First-principles data

Formula  Space group  Theory  Bulk modulus [GPa]
U2Mo2C3  C2/m  r²SCAN  147